DFT results

Hf2ZrWO8 (P-4m2) by r²SCAN+D3(BJ) => density of states within about 0.4 eV of the Fermi level 0.299 states/eV per atom, energy of mixing from Hf3WO8 and Zr3WO8 in the P-4m2 structure 1.231 meV/atom
CdGeAs2 (cadmium germanium arsenide) (Aem2), Sb at the Ge position (Sb_Ge) (site 2 of 2), dopant: Sb, 12.5% by r2SCAN => lattice constant a 8.429 Å, lattice constant b 8.578 Å, lattice constant c 11.49 Å, mean distance from the doped site to its 4 nearest neighbours 2.668 Å, change in volume per atom 1.750 %